Calculated properties

At the vdW-DF-C09 level, a 2D form of Sr2SeBr2 in R-3m (N = 2 layers) shows an ionization potential of 6.9 eV.
According to DFT-r2SCAN, the (100) surface of Ge4Si in C2/m (17.2 Å film, hydrogen-capped) has an ionization potential of 4.5 eV.
At the DFT-r2SCAN level, the (110) surface of GeSiC in I41md (14.2 Å film) shows an ionization potential of 5.2 eV.
According to DFT (LDA), SnKBr3 (100) in Cmcm (8.6 Å thick layer) has an ionization potential of 5.4 eV.